Crystal & Space group & System & Method & N↑ − N↓ in the atom's Voronoi cell [electrons] \\
\hline
4H-silicon carbide & #186 & defect pair of N at the C position and Mg at the Si position, 4H polytype, charge +1, spin 1, on the hexagonal site of C and the quasi-cubic site of Si, about Cs symmetry, nucleus: Si with 4 C at 1.85 to 1.88 Å, 1.85 Å from the atom with the most spin, mean of 2 alike, the lower in isotropic coupling's size of 2 such & r²SCAN on HSE06 geometries & 0.003 \\
monoclinic hafnia & #14 & defect pair of Si at the Hf position and Si at the Hf position, charge +1, spin 1/2, about C1 symmetry, nucleus: Hf with 7 O at 2.03 to 2.27 Å, 3.39 Å from the atom with the most spin & DD-PBE0 on HSE06 geometries & -0.001 \\